MgSnSb2 (I-42d), Li on Mg's site by r2SCAN+rVV10 with HSE06 band edges -> (0/1−) CTL above the VBM 0.02 eV, (0/1−) CTL below the CBM 1.00 eV
Gd6MoO12 (R-3) by r2SCAN meta-GGA -> computed band-gap energy 2.42 eV
HgCdAsBr (Pmma) by r2SCAN+rVV10 -> exfoliation energy (E_exf) 22.8 meV/Å^2, exfoliation energy per atom 73 meV per atom, monolayer IP 5.80 eV
rock-salt dysprosium monoselenide, (110) surface, outermost layer DySe, subsurface DySe by r2SCAN meta-GGA -> work function Φ 2.86 eV
BaMn3(P2O7)2 (P2_1/c), (100) surface, outermost layer a half layer of MnO2, subsurface O, from the bulk band edges by r2SCAN+U -> ionization potential (IP) 7.02 eV
cubic diamond (carbon), S at a substitutional site neighboring N at a substitutional site (SC–NC) by HSE06 hybrid DFT (remark: N_C–S_C(-1) has rearranged away from the named sites) -> (1+/1−) CTL above the VBM 4.19 eV, (1+/1−) CTL below the CBM 1.11 eV
6H-barium metatitanate, (10-10) surface, outermost layer a half layer of Ba2Ti2, subsurface O by r2SCAN meta-GGA -> Δz of surface Ba (positive away from the slab center) -0.08 angstrom, Δz of surface Ti (positive away from the slab center) -0.28 angstrom
barium aluminum borate difluoride (P-62c), (0001) surface, outermost layer F, subsurface Ba, from the bulk band edges by HSE06 hybrid DFT -> ionization potential (IP) 7.26 eV
ordered GeSe0.5S0.5 (Pmc2_1), antisite S on the Ge sublattice (SGe), 2b lattice site, (x, y, z) = (0.5, 0.36, 0.25), growth limit where this defect forms most easily by r2SCAN+rVV10 with HSE06 band edges (remark: further charges may be stable) -> defect formation energy at the valence band maximum (q = +2) 2.28 eV, defect formation energy at the valence band maximum (q = +1) 2.07 eV, defect formation energy at the valence band maximum (q = 0) 2.00 eV, defect formation energy at the valence band maximum (q = -2) 3.32 eV
yttrium orthoscandate (Pnma), F on the O site (FO), Wyckoff 4c, x = 0.44, y = 0.25, z = 0.63 by r2SCAN with HSE06 band edges (remark: further charges may be stable) -> ZPL for capture of a valence-band hole (initial charge state 0) 5.60 eV, lattice reorganization energy λ (h⁺ capture, initial q = 0) 0.95 eV, avg. phonon energy (h⁺ capture at q = 0) 70 meV, Huang–Rhys factor S (lower bound, hole capture, q = 0) 13.5, classical nonradiative hole-trapping barrier (defect charge 0 before capture) 5.72 eV, E_em (radiative h⁺ capture, initial charge 0) 4.66 eV
CuHg2GaS4 (I-4), Hg vacancy, site 2c at 0 0.5 0.25, in the growth that favours it most by r2SCAN with HSE06 band edges -> defect formation energy at the valence band maximum (q = +2) 1.80 eV, defect formation energy at the valence band maximum (q = +1) 1.90 eV, defect formation energy at the valence band maximum (q = 0) 1.74 eV, defect formation energy at the valence band maximum (q = -1) 1.87 eV, defect formation energy at the valence band maximum (q = -2) 2.07 eV
Sr2Bi2Ti2OF2 (I4/mmm), (103) surface, outermost layer TiO, subsurface Bi by r2SCAN meta-GGA -> work function Φ 2.70 eV
monoclinic hafnium(IV) oxide, La_i migration, q = +3 by r2SCAN meta-GGA (remark: In r2SCAN a form with the displaced host atom further from the guest, or the host further rearranged, lies up to 0.1 eV below the lowest compact form; this method missed its lab check) -> ΔE_m ([1 1 0] direction) 2.03 eV
calcium metastannate (Pnma), vacant Ca site (VCa) by r2SCAN with HSE06 band edges (remark: further charges may be stable) -> N_unpaired (q = +2) 0.00, N_unpaired (q = -1) 1, N_unpaired (q = -2) 0.00
Zr2NbPd (P4/mmm), (101) surface, outermost layer Zr, subsurface Pd by r2SCAN meta-GGA -> work function Φ 3.33 eV
Ba2Mn2Sb2O (P6_3/mmc), (0001) surface, outermost layer BaO, subsurface Mn, from the bulk band edges by HSE06 hybrid DFT -> ionization potential (IP) 2.04 eV